Computed values

We ran r2SCAN+rVV10 on an O atom (in CHO2; bonded to C, and to Hf of the surface) of reacted HCOOH (split into CHO2 (on Hf) and H (on N)) on aminated m-HfO2(001) (3.8 μ-NH2 nm⁻², 3.8 μ-OH nm⁻²) (surface coverage 0.95 nm⁻²) (remark: the surface is metastable, as it has a lower form; other products may be lower) and found that its d(O–C) is 1.23 Å, its adsorbate–surface O–Hf bond length is 2.35 Å and its vertical position with respect to the top non-H surface atom prior to adsorption is 0.6 Å.